Computed values

formula & case & functional & remark & result \\
\hline
gaseous CH2FCl⁻ & doublet, in loosely held pieces, anion of: chlorofluoromethane & ωB97X-D3(BJ) & - & shortest d(C–H) 1.085 Å; C–F separation 1.359 Å; C–Cl separation 3.504 Å \\
gaseous cyclo[C(CCH)CHCHCHCHCH] & - & PBE0-D3(BJ) & - & r_min(C–H) 1.060 Å; upper end of the C-H bond length range 1.08 Å; minimum C–C bond length 1.200 Å; longest C-C bond length 1.42 Å \\
gaseous n-C3F7OCH3⁺ & doublet, in loosely held pieces, cation of: heptafluoropropyl methyl ether & ωB97X-D3(BJ) & - & shortest d(C–H) 1.097 Å; shortest d(C–O) 1.236 Å; shortest d(C–F) 1.262 Å; shortest C-C distance 1.533 Å \\
gaseous CH3CHNC(CH3)NC(CH2)CH3 & - & PBE0-D3(BJ) & - & r_min(C–H) 1.080 Å; upper end of the C-H bond length range 1.10 Å; minimum C–C bond length 1.330 Å; longest C-C bond length 1.50 Å; r_min(C–N) 1.260 Å; upper end of the C-N bond length range 1.40 Å \\
gaseous OCH3⁺ & singlet, rearranged, cation of: methoxy radical & ωB97X-D3(BJ) & - & shortest d(C–H) 1.091 Å; C–O separation 1.245 Å \\
gaseous Si(CH3)3(N(C(CH3)(NCH3))(CH3)) & - & PBE0-D3(BJ) & - & r_min(C–H) 1.090 Å; upper end of the C-H bond length range 1.10 Å; r_min(C–N) 1.280 Å; upper end of the C-N bond length range 1.45 Å; C-C distance 1.50 Å; d_Si-N 1.78 Å \\
gaseous HCOOMe⁻ & doublet, in loosely held pieces, anion of: methyl formate & ωB97X-D3(BJ) & the ion is at best metastable & shortest d(C–H) 1.084 Å; shortest d(C–O) 1.248 Å \\
gaseous CH3CH(CH3)NCHCH3 & - & PBE0-D3(BJ) & - & r_min(C–H) 1.090 Å; upper end of the C-H bond length range 1.10 Å; minimum C–C bond length 1.490 Å; longest C-C bond length 1.52 Å; r_min(C–N) 1.260 Å; upper end of the C-N bond length range 1.45 Å \\